{"compound": "diamond cubic Si", "space_group": "Fd-3m", "system": "Al on Si's site next to Al on Si's site, charge 0, atom: Si with 3 Si at 2.34 to 2.37 Å and 1 Al at 2.39 Å, 2.4 Å from the defect", "method": "r²SCAN ΔSCF", "remark": "such values missed their lab check; one k-point can split like atoms by about 0.3 eV; the frozen core may make Si's shifts 10 to 20% too large", "ΔE_B(Si 2p) relative to the perfect crystal [eV]": -0.45, "initial-state contribution to the Si 2p core-level shift relative to the perfect crystal [eV]": -0.39, "final-state term of the Si 2p CLS (referenced to the defect-free bulk) [eV]": -0.06}
{"compound": "OH-terminated α-cristobalite SiO2(101) bearing 4.9 single Si–OH groups per square nanometer", "system": "Hf atom (in HHfI2S; bonded to S and 2 I, and to 2 O of the surface) of the adsorbed product of the step O-HfI3* + H2S → O-HfI2(SH)* + HI (earlier: HfI4 binds at O-H and loses I as HI), adsorbed at a surface density of 0.61 × 10¹⁴ per cm²", "method": "r²SCAN ΔSCF on r²SCAN+rVV10 geometries", "remark": "its lab check passed, but had no case like this; its calibration, in a metal, may not carry over; the product may have lower forms; less sure for a transition metal in a compound", "BE(Hf 4f7/2) relative to E_vac of the surface prior to adsorption (single-line experimental calibration) [eV]": 22.73}